Simulation summary

According to r2SCAN+rVV10, Rb$_{2}$NiBr$_{5}$(100) (I4mm) (7.4 Å film) (remark: doubtful: it includes the strain energy of another functional's geometry) has a surface energy of 0.19 J/m².
According to HSEsol, the (110) surface of MgY3Pd2CuAl2 (Amm2) (7.5 Å film) (remark: doubtful: it includes the strain energy of another functional's geometry) has a surface energy of 1.48 J/m².
At the MACE-MPA-0 (machine-learned potential) level, TiMo$_{11}$(010) (Cmmm) (13.2 Å film) shows a surface energy of 2.84 J/m².
At the HSE level, the (100) surface of Ag3Zn4Al4 (P-1) (14.1 Å film) (remark: doubtful: it includes the strain energy of another functional's geometry) shows a surface energy of 1.01 J/m².
At the r²SCAN level, the (110) surface of Ba4P2O (Cmce) (6.5 Å film) shows a surface energy of 0.50 J/m².
At the HSE level, InTiF$_{5}$(010) (Imm2) (13.4 Å film) (remark: doubtful: it includes the strain energy of another functional's geometry) shows a surface energy of 0.08 J/m².
At the BEEF-vdW level, the (110) surface of Ca2Zn3Ge (Pmc21) (3.8 Å film) (remark: doubtful: it includes the strain energy of another functional's geometry) shows a surface energy of 0.91 J/m².
According to BLYP, Ru$_{2}$Al$_{3}$(101) (I4/mmm) (6.0 Å film) has a surface energy of 1.88 J/m².